With DFT-HSE06, we obtain for a substitutional Zn dopant paired with a substitutional Zn dopant in diamond cubic Si (charge -1, spin 1/2, about C2h symmetry, nucleus: Si with 4 Si at 2.35 to 2.36 Å, 3.81 Å from the atom with the most spin, mean of 4 alike) (remark: probably depends on the cell's size) a ∫(ρ↑ − ρ↓) dV over the atom's Voronoi cell of 0.016 electrons, an atomic s spin population ρs (PAW sphere) of 0.001 electrons, a p-orbital spin population in the atom's PAW sphere of 0.008 electrons and an integrated d spin density inside the atomic PAW sphere of 0.001 electrons.
Calculations on W on Hf's site in monoclinic HfO2 in P21/c (charge +1, spin 1/2, about C1 symmetry, nucleus: W with 7 O at 1.91 to 2.21 Å, part of the defect and with the most spin) with DFT-HSE06 yield a ∫(ρ↑ − ρ↓) dV over the atom's Voronoi cell of 0.764 electrons, an atomic s spin population ρs (PAW sphere) of 0.041 electrons, a p-orbital spin population in the atom's PAW sphere of 0.003 electrons and an integrated d spin density inside the atomic PAW sphere of 0.743 electrons.
With DD-PBE0 on HSE06 geometries, we obtain for a substitutional Sb impurity at the Hf site in ZrHfO4 in Pc, No. 7 (polar orthorhombic phase, Hf and Zr in alternate (001) planes, charge -2, spin 1/2, about C1 symmetry, nucleus: Zr with 7 O at 2.13 to 2.35 Å, with the most spin) (remark: this charge is never the stable one; a lower, rearranged state exists) a ∫(ρ↑ − ρ↓) dV over the atom's Voronoi cell of 0.289 electrons.
With DFT-HSE06, we obtain for a vacancy of O in monoclinic ZrO2 in P21/c (charge -1, spin 1/2, on the O site with 4 Zr at a mean 2.21 Å, about C1 symmetry, nucleus: Zr with 6 O at 2.03 to 2.32 Å, 3.31 Å from the atom with the most spin) a ∫(ρ↑ − ρ↓) dV over the atom's Voronoi cell of 0.084 electrons, an atomic s spin population ρs (PAW sphere) of 0.005 electrons and an integrated d spin density inside the atomic PAW sphere of 0.051 electrons.
With r2SCAN on HSE06 geometries, we obtain for a H interstitial defect paired with a C monovacancy in zincblende SiC (3C polytype, charge 0, spin 1/2, about C2v symmetry, nucleus: Si with 1 H at 1.63 Å and 3 C at 1.87 to 1.89 Å, with the most spin, mean of 2 alike) a ∫(ρ↑ − ρ↓) dV over the atom's Voronoi cell of 0.203 electrons.
With DD-PBE0 on HSE06 geometries, we obtain for the Si self-interstitial in low quartz (SiO2) (charge +1, spin 1/2, about C1 symmetry, nucleus: Si with 2 O at 1.61 to 1.85 Å and 1 Si at 2.30 Å, part of the defect and with the most spin) (remark: the state is in doubt) a ∫(ρ↑ − ρ↓) dV over the atom's Voronoi cell of 0.581 electrons.
With r2SCAN on HSE06 geometries, we obtain for a B-vacancy complex in cubic diamond (C) (charge -1, spin 1, about C3v symmetry, nucleus: C with 4 C at 1.50 to 1.55 Å, 1.5 Å from the atom with the most spin, mean of 6 alike) a ∫(ρ↑ − ρ↓) dV over the atom's Voronoi cell of 0.000 electrons.
Calculations on an O monovacancy paired with a substitutional Al impurity at the Sn site in rutile SnO2 in P42/mnm, No. 136 (charge +2, spin 1/2, about Cs symmetry, nucleus: Sn with 6 O at 2.02 to 2.24 Å, 2.24 Å from the atom with the most spin) with DFT-HSE06 yield a ∫(ρ↑ − ρ↓) dV over the atom's Voronoi cell of -0.006 electrons, an atomic s spin population ρs (PAW sphere) of -0.003 electrons, a p-orbital spin population in the atom's PAW sphere of -0.005 electrons, an integrated d spin density inside the atomic PAW sphere of -0.003 electrons and a f-electron spin density integrated over the atomic PAW sphere of 0.001 electrons.
With DFT-HSE06, we obtain for a N monovacancy paired with a substitutional F impurity at the O site in sinoite (Si2N2O) (charge -1, spin 1/2, about C1 symmetry, nucleus: Si with 1 O at 1.64 Å, 2 N at 1.74 to 1.76 Å and 1 Si at 2.52 Å, 3.6 Å from the atom with the most spin) a ∫(ρ↑ − ρ↓) dV over the atom's Voronoi cell of 0.092 electrons, an atomic s spin population ρs (PAW sphere) of 0.027 electrons, a p-orbital spin population in the atom's PAW sphere of 0.031 electrons and an integrated d spin density inside the atomic PAW sphere of 0.003 electrons.
With DD-PBE0 on HSE06 geometries, we obtain for P on Si's site next to interstitial H in zinc-blende SiGe in F-43m (an ordered alloy, charge +1, spin 1/2, about C3v symmetry, nucleus: Si with 4 Ge at 2.39 to 2.40 Å, 5.79 Å from the atom with the most spin, mean of 3 alike) (remark: this charge is never the stable one) a ∫(ρ↑ − ρ↓) dV over the atom's Voronoi cell of 0.021 electrons.
Calculations on the P self-interstitial in zincblende GaP (charge 0, spin 1/2, about Cs symmetry, nucleus: P with 4 Ga at 2.33 to 2.37 Å, 4.66 Å from the atom with the most spin, mean of 2 alike) with DD-PBE0 on HSE06 geometries yield a ∫(ρ↑ − ρ↓) dV over the atom's Voronoi cell of 0.030 electrons.
Calculations on Ga on Al's site in alpha-Al2O3 in R-3c (charge -1, spin 1/2, about C3 symmetry, nucleus: O with 4 Al at 1.82 to 2.03 Å, 4.2 Å from the atom with the most spin, mean of 3 alike) with r2SCAN on HSE06 geometries (remark: this charge is never the stable one) yield a ∫(ρ↑ − ρ↓) dV over the atom's Voronoi cell of 0.005 electrons.
With PBEsol on HSE06 geometries, we obtain for a substitutional As impurity at the Al site in wurtzite AlN (charge +1, spin 1/2, about Cs symmetry, nucleus: As with 4 N at 1.92 to 2.04 Å, part of the defect, 2.04 Å from the atom with the most spin) (remark: this charge is never the stable one) a ∫(ρ↑ − ρ↓) dV over the atom's Voronoi cell of 0.210 electrons.
Calculations on an O interstitial defect paired with a substitutional C impurity at the N site in β-Si3N4 (charge 0, spin 1/2, on the N site with 3 Si at a mean 1.74 Å, about Cs symmetry, nucleus: C with 1 O at 1.37 Å and 3 Si at 1.85 to 1.89 Å, part of the defect, 1.37 Å from the atom with the most spin) with r2SCAN on HSE06 geometries yield a ∫(ρ↑ − ρ↓) dV over the atom's Voronoi cell of 0.133 electrons.
Calculations on a vacancy of Ge next to a vacancy of Ge in diamond-cubic Ge in Fd-3m (at the measured lattice, charge -1, spin 1/2, about Cs symmetry, nucleus: Ge with 3 Ge at 2.47 to 2.54 Å, 4.49 Å from the atom with the most spin, mean of 2 alike) with r2SCAN on HSE06 geometries (remark: this charge is never the stable one; may be spin-contaminated) yield a ∫(ρ↑ − ρ↓) dV over the atom's Voronoi cell of 0.071 electrons.
Calculations on a substitutional N impurity at the O site in bixbyite Y2O3 (charge 0, spin 1/2, about C1 symmetry, nucleus: Y with 5 O at 2.26 to 2.32 Å and 1 N at 2.29 Å, 2.29 Å from the atom with the most spin) with DFT-HSE06 yield a ∫(ρ↑ − ρ↓) dV over the atom's Voronoi cell of -0.006 electrons, an atomic s spin population ρs (PAW sphere) of -0.002 electrons, a p-orbital spin population in the atom's PAW sphere of -0.005 electrons, an integrated d spin density inside the atomic PAW sphere of -0.007 electrons and a f-electron spin density integrated over the atomic PAW sphere of 0.002 electrons.